{"compound": "MnCoW2O8", "space_group": "P2", "system": "-2.25% uniaxial strain along [001], other dimensions held", "method": "PBEsol", "mean NN distance [Å]": 1.885, "shortest O–X distance (X in the first shell) [Å]": 1.814, "distance from O to its farthest first-shell neighbor [Å]": 2.111}
{"compound": "SnCdCu2Te2S2", "space_group": "#42", "system": "+3% biaxial strain in the (001) plane, other dimensions held", "method": "PBEsol", "mean NN distance [Å]": 2.477, "shortest Sn–X distance (X in the first shell) [Å]": 2.538, "distance from Sn to its farthest first-shell neighbor [Å]": 2.789}
{"compound": "Ru2Si", "space_group": "#62", "system": "on the lattice of Ni2Si", "method": "PBEsol", "mean NN distance [Å]": 2.287, "mean bond length between the Ru site and its 13 nearest neighbours [Å]": 2.520}
{"compound": "In2AlSb3", "space_group": "I-4m2", "system": "on the lattice of Ga2AlSb3", "method": "PBEsol", "mean NN distance [Å]": 2.636, "mean bond length between the In site and its 4 nearest neighbours [Å]": 2.696}
{"compound": "WVN", "space_group": "#129", "system": "on the lattice of ZrWN", "method": "PBEsol", "mean NN distance [Å]": 2.098, "average distance from the V site to its first coordination shell [Å]": 2.068}
{"compound": "AlCsH4", "space_group": "#119", "system": "on the lattice of RbAlH4", "method": "PBE", "mean NN distance [Å]": 1.858, "mean bond length between the Cs site and its 8 nearest neighbours [Å]": 3.085}
{"compound": "Si5C3Ge2", "space_group": "#119", "system": "+3.6% uniaxial strain along [001], other dimensions held", "method": "PBEsol", "mean NN distance [Å]": 2.035, "shortest C–X distance (X in the first shell) [Å]": 1.945, "distance from C to its farthest first-shell neighbor [Å]": 1.967}
{"compound": "CoCu3", "space_group": "#225", "system": "on the lattice of Cu3Al", "method": "PBE", "mean NN distance [Å]": 2.537, "mean bond length between the Co site and its 8 nearest neighbours [Å]": 2.537}
{"compound": "Hf2ZrSiO8", "space_group": "Cmmm", "system": "on the lattice of Hf2ZrTiO8", "method": "r²SCAN", "mean NN distance [Å]": 1.963, "mean bond length between the Si site and its 6 nearest neighbours [Å]": 1.876}
{"compound": "CoCuSn8", "space_group": "C222", "system": "on the lattice of CoAuSn8", "method": "PBEsol", "mean NN distance [Å]": 2.695, "mean bond length between the Cu site and its 8 nearest neighbours [Å]": 2.802}
{"compound": "YLa3N", "space_group": "#221", "system": "on the lattice of La3InN", "method": "PBEsol", "mean NN distance [Å]": 2.742, "mean bond length between the Y site and its 12 nearest neighbours [Å]": 3.581}
{"compound": "CoZnOSe", "space_group": "P3m1", "system": "on the lattice of CoZnOS", "method": "PBEsol", "mean NN distance [Å]": 2.017, "mean bond length between the Se site and its 4 nearest neighbours [Å]": 2.317}